According to SevenNet-l3i5 (machine-learned potential), Al$_2$O$_6$PbSn [P-3m1] has a mean atomic volume of 12.5 A^3/atom.